Simulation summary

Compound; Case; Theory; Remark; Result
a free-standing (011) film of 7 cation layers cut from monoclinic (P21/c) Hf0.5Zr0.5O2; Hf and Zr in alternate planes, bare; one-shot HSE06 on r²SCAN+rVV10 orbitals and geometries; "this method missed its lab check; the k-mesh can miss a band edge"; "ionization energy from the bulk VBM at the surface with the higher vacuum level 7.46 eV; IP (bulk VBM, lower-vacuum-level side) 7.06 eV"
a free-standing (-111) film of 5 cation layers cut from monoclinic (P21/c) HfO2; with 5 H2O taken up on each face per 44 Å² cell; one-shot HSE06 on r²SCAN+rVV10 orbitals and geometries; "not checked against measurements; some molecules are loosely bound and turn easily; sensitive to the arrangement of H; the k-mesh can miss a band edge"; "two-surface average ionization energy (IE) 7.32 eV; EA (average of both surfaces) 1.46 eV; theoretical band gap (counting any surface states) 5.9 eV"
a free-standing (001) film of 10 cation layers cut from rutile (P42/mnm) TiO2; at -2% biaxial strain, bare; one-shot HSE06 on r²SCAN+rVV10 orbitals and geometries; "not checked against measurements; the k-mesh can miss a band edge"; "IP (surface with the higher vacuum level) 7.08 eV; lower of the two faces' vacuum levels minus the valence band edge energy 7.07 eV"
substrate-free ZrO₂ film 2 cation layers thick, cut parallel to the (001) plane of the tetragonal P42/nmc crystal; indexed on a 3.6 × 3.6 × 5.2 Å cell, in-plane lattice relaxed, with areas as cut, bare; one-shot HSE06 on r²SCAN+rVV10 orbitals and geometries; "not checked against measurements; the k-mesh can miss a band edge"; "two-surface average ionization energy (IE) 9.37 eV; EA (average of both surfaces) 3.03 eV; theoretical band gap (counting any surface states) 6.3 eV"
free-standing wurtzite (P6_3mc) GaN(0001) slab with 2 cation layers; 2×2 cell, with 1 × (N³⁻ added on the positive face and N³⁻ taken off on the negative face) per 35 Å² cell, faces named by its polarization as cut; r²SCAN+rVV10; "not checked against measurements; the film left that phase as it relaxed, and what it became depends on the search; the phase may yet survive in DFT; the k-mesh can miss a band edge"; "IP of the P+ surface 5.27 eV; IE of the P⁻ face 5.70 eV; EA (positive polar face) 3.36 eV; electron affinity E_vac − E_C on the side with negative bound polarization charge 3.79 eV; theoretical band gap (counting any surface states) 1.9 eV"
free-standing (100) film of 5 cation layers cut from body-centred tetragonal (P42/mnm) ZnO; indexed on a 5.5 × 5.5 × 3.3 Å cell, bare; r²SCAN+rVV10; "not checked against measurements; the k-mesh can miss a band edge"; "two-surface average ionization energy (IE) 5.82 eV; EA (average of both surfaces) 4.54 eV; theoretical band gap (counting any surface states) 1.3 eV"
free-standing rutile (P42/mnm) GeO₂(001) slab with 3 cation layers; bare, held to its symmetry; one-shot HSE06 on r²SCAN+rVV10 orbitals and geometries; "this method missed its lab check; keeps its phase only while its symmetry is held; the k-mesh can miss a band edge"; bulk-referenced ionization potential (average of the two surfaces) 8.64 eV
substrate-free film of 10 cation planes cut parallel to (110) from a halite-type MgO crystal (Fm-3m); at -2% biaxial strain, bare; r²SCAN+rVV10; "not checked against measurements; the k-mesh can miss a band edge"; "two-surface average ionization energy (IE) 4.74 eV; EA (average of both surfaces) 2.12 eV; theoretical band gap (counting any surface states) 2.6 eV"
free-standing (0001) film of 9 cation layers cut from layered hexagonal (P63/mmc) AlN; indexed on a 3.3 × 3.3 × 4.1 Å cell, bare; r²SCAN+rVV10; "the same calculation in HSE06 missed its lab check; the k-mesh can miss a band edge"; bulk-referenced ionization potential (average of the two surfaces) 5.04 eV
a free-standing (100) film of 6 cation layers cut from β (C2/m) Ga2O3; indexed on a 12.2 × 3.0 × 5.8 Å cell, 2×1 cell, with 2 NH3 taken up on each face per 35 Å² cell; one-shot HSE06 on r²SCAN+rVV10 orbitals and geometries; "this method missed its lab check; some molecules are loosely bound and turn easily; sensitive to the arrangement of H; the k-mesh can miss a band edge"; bulk-referenced ionization potential (average of the two surfaces) 6.04 eV
free-standing (0001) film of 4 cation layers cut from hexagonal (P-3m1) La2O3; indexed on a 3.9 × 3.9 × 6.1 Å cell, in-plane lattice relaxed, with areas as cut, bare; HSE06 on r²SCAN+rVV10 geometries; "not checked against measurements; the k-mesh can miss a band edge"; "two-surface average ionization energy (IE) 6.69 eV; EA (average of both surfaces) 1.06 eV; theoretical band gap (counting any surface states) 5.6 eV"
freestanding (001)-oriented Hf₀.₅Zr₀.₅O₂ thin film 6 cation layers thick, cut from the ferroelectric orthorhombic Pca2_1 phase; polar axis c, Hf and Zr in alternate planes, 1×2 cell, with 2 × (OH⁻ added on the positive face and H⁺ added on the negative face), doped with 2 Gd for Hf and 1 O vacancy per 53 Å² cell, dopants in the middle layers; one-shot HSE06 on r²SCAN+rVV10 orbitals and geometries; "not checked against measurements; the doped film is only metastable; sensitive to the arrangement of H; the k-mesh can miss a band edge; 4f levels left out"; "IP of the P+ surface 7.59 eV; IE of the P⁻ face 6.43 eV; EA (positive polar face) 2.46 eV; electron affinity E_vac − E_C on the side with negative bound polarization charge 1.30 eV; theoretical band gap (counting any surface states) 5.1 eV"